Calculated properties

surface step CH3CCHC(CH2)O* + O* → CH2CCHC(CH2)O* + OH* on the (110) face of molybdenum; harmonic transition-state theory on rev-vdW-DF2 (remark: this method missed its lab check on barriers); log10 of the forward rate coefficient in s⁻¹ per surface site at 200 °C, for unit coverages of the reactants -1.9; log10 of the forward rate coefficient in s⁻¹ per surface site at 300 °C, for unit coverages of the reactants 0.7; log10 of the forward rate coefficient in s⁻¹ per surface site at 400 °C, for unit coverages of the reactants 2.5; log10(k_rev/s⁻¹) at 300 °C, per site at unit coverages 8.7
splitting of Ru(C2H5)(CO)* into co-products Ru(CO)* and C2H5* on the (10-15) face of ruthenium; harmonic transition-state theory on optB88-vdW//rev-vdW-DF2 (remark: the same calculation in rev-vdW-DF2 missed its lab check on barriers); log₁₀ of the forward rate constant k_f (s⁻¹) at 200 °C 9.6; log₁₀ of the forward rate constant k_f (s⁻¹) at 300 °C 10.1; log₁₀ of the forward rate constant k_f (s⁻¹) at 400 °C 10.5; log10(k_rev/s⁻¹) at 300 °C, per site at unit coverages 9.0
reaction RhCp(CO)* → Rh(Cp)* + CO* on Rh(211); harmonic transition-state theory on r2SCAN+rVV10//rev-vdW-DF2 (remark: the same calculation in rev-vdW-DF2 missed its lab check on barriers; the slab's lower magnetic state isn't used); log₁₀ of the forward rate constant k_f (s⁻¹) at 200 °C 9.4; log₁₀ of the forward rate constant k_f (s⁻¹) at 300 °C 10.1; log₁₀ of the forward rate constant k_f (s⁻¹) at 400 °C 10.5; log10(k_rev/s⁻¹) at 300 °C, per site at unit coverages 8.5